RPA@r2SCAN gives the magnesium nickel palladium germanide Mg4NiPdGe2 in P-6m2 an E_f of -0.3 eV per atom. r2SCAN predicts that Pd2CuIn intermetallic in P4/mmm has an E_f of -0.4 eV per atom. PBEsol predicts that TiPtRu2 in P21/m has an E_f of -0.4 eV per atom. LDA gives C10H10Cl2HgN6O2 in P-1 (remark: doubtful: it includes the strain energy of another functional's geometry) an E_f of -0.3 eV per atom. HSE06+D3(BJ) gives C6H18B3Cl6N3Si3 in R3c an E_f of -0.6 eV per atom. mBEEF gives Rh3Te2 in R32 an E_f of -0.4 eV per atom. r2SCAN gives the rubidium cadmium indium chloride RbCdInCl6 in P312 an E_f of -1.6 eV per atom. PBEsol predicts that the magnesium cadmium zinc sulfide MgCd2Zn3S6 in P3m1 (ordered P3m1 structure with 21% unlike-atom pairs) has an E_f of -0.8 eV per atom. PET-OMat-S (machine-learned potential) predicts that In3BP3As in Amm2 has an E_f of 0.1 eV per atom. RPA@r2SCAN gives the palladium nickel platinum germanide Pd2NiPtGe2 in P-4m2 an E_f of -0.5 eV per atom. PBEsol predicts that LiAlTi2O6 in Pmm2 has an E_f of -2.8 eV per atom. vdW-DF-C09 gives MgTi3Ru4 intermetallic in R-3m (remark: doubtful: it includes the strain energy of another functional's geometry) an E_f of -0.6 eV per atom.